{"formula": "WMo3", "sg": "P2/m", "case": "-1.5% biaxial strain in the (001) plane", "xc": "GGA-PBEsol", "unit-cell parameter a [Å]": 2.680, "unit-cell parameter b [Å]": 4.372, "unit-cell parameter c [Å]": 5.267, "density [g/cm³]": 12.87, "average nearest-neighbor distance [Å]": 2.680, "shortest W–neighbor distance in the first coordination shell [Å]": 2.680}
{"formula": "ZnLaYO4", "sg": "I4mm", "xc": "GGA-PBE", "density [g/cm³]": 6.304, "average nearest-neighbor distance [Å]": 2.086, "unit-cell parameter a [Å]": 3.906, "unit-cell parameter c [Å]": 12.34, "mean bond length between the Zn site and its 6 nearest neighbours [Å]": 2.066}